First-principles data

Q: What does r2SCAN+rVV10 give for orthorhombic mercuric oxide?
A: The isochoric specific heat capacity (298 K) is 0.197 J g⁻¹ K⁻¹.

Task: estimate the r2SCAN+rVV10 result for GaSiPS [P3m1].
Answer: isochoric specific heat capacity (298 K) 0.526 J g⁻¹ K⁻¹

Q: What does r2SCAN meta-GGA give for calcium lanthanum sulfide (CaLa2S4) [I-42d]?
A: The isochoric specific heat capacity (298 K) is 0.366 J g⁻¹ K⁻¹.

Q: What does r2SCAN+U give for CrF6In [R-3]?
A: The isochoric specific heat capacity (298 K) is 0.582 J g⁻¹ K⁻¹.

Q: What does r2SCAN meta-GGA give for As4Be2SiSn [I-4]?
A: The isochoric specific heat capacity (298 K) is 0.364 J g⁻¹ K⁻¹.

Q: What does r2SCAN meta-GGA give for Ba3O6RhY [R-3c]?
A: The isochoric specific heat capacity (298 K) is 0.332 J g⁻¹ K⁻¹.

Q: What does r2SCAN+rVV10 give for GaLaSe2 [Pm]?
A: The isochoric specific heat capacity (298 K) is 0.262 J g⁻¹ K⁻¹.

Task: estimate the r2SCAN+rVV10 result for CaI4Sn [C2/m].
Answer: isochoric specific heat capacity (298 K) 0.220 J g⁻¹ K⁻¹